DFT results

| compound | symmetry | system | method | result |
|---|---|---|---|---|
| KBr2 | C2/m | +3% biaxial strain in the (100) plane | GGA-PBEsol | distance from potassium to the furthest atom in its first coordination sphere 3.405 angstrom; (100) out-of-plane strain -4.564 % |
| CsK2Rb2F5 | C2/m | -1% uniaxial strain along [001] | r²SCAN | distance from potassium to the furthest atom in its first coordination sphere 2.797 angstrom; mean transverse strain ε_trans 0.350 % |
| K2MgH3F | Immm | +2% biaxial strain in the (001) plane | r²SCAN | distance from potassium to the furthest atom in its first coordination sphere 2.901 angstrom; (001) out-of-plane strain -1.218 % |
| K4H2ClBr | P2/m | pressurized to 6 GPa | r²SCAN | distance from potassium to the furthest atom in its first coordination sphere 3.020 angstrom; volumetric strain -21.95 % |
| AlK3P2 | Ibam | biaxially strained by +1.6% in the (001) plane | r²SCAN | distance from potassium to the furthest atom in its first coordination sphere 3.898 angstrom; (001) out-of-plane strain -0.715 % |
| TlKS3 | Cmc21 | - | r²SCAN | distance from potassium to the furthest atom in its first coordination sphere 3.623 angstrom |
| AgK3Rb2O2Te | Pmm2 | biaxially strained by +1% in the (100) plane | r²SCAN | distance from potassium to the furthest atom in its first coordination sphere 2.805 angstrom; (100) out-of-plane strain -0.580 % |
| K3H2F | Immm | pressurized to 4.5 GPa | r²SCAN | distance from potassium to the furthest atom in its first coordination sphere 2.645 angstrom; volumetric strain -15.02 % |